Computed values

| Formula | Space group | System | Theory | Remark | Surface energy per unit area [J/m²] |
|---|---|---|---|---|---|
| Sc2InSe | P63/mmc | (10-11) surface | r2SCAN | - | 0.85 |
| hexagonal Co4YB(20-21) | P6/mmm | - | r2SCAN | - | 2.24 |
| cubic Ni7Co(111) | Fm-3m | - | r2SCAN | - | 2.15 |
| trigonal CdTe3(01-12) | P-3m1 | - | r2SCAN+D4 | perhaps lowered by a distortion | 0.04 |
| monoclinic NbTaO5(010) | Cm | - | r2SCAN+rVV10 | - | 1.05 |
| rhombohedral TeF6(2-1-13) | R-3 | - | r2SCAN+rVV10 | - | 0.13 |
| tetragonal Sc2ON(100) | I41/amd | - | r2SCAN | - | 1.39 |
| Ca2LaMoO5N | P21 | (102) surface | r2SCAN | - | 0.99 |
| tetragonal Be9Cu2Pt(201) | P-4m2 | - | r2SCAN | - | 2.40 |
| monoclinic Fe2MgO4(001) | P2/c | - | r2SCAN | may be polar | 1.49 |
| trigonal IrSe2(0001) | P-3m1 | - | r2SCAN | - | 0.24 |
| orthorhombic AlCuTh2(111) | Amm2 | - | r2SCAN | - | 1.14 |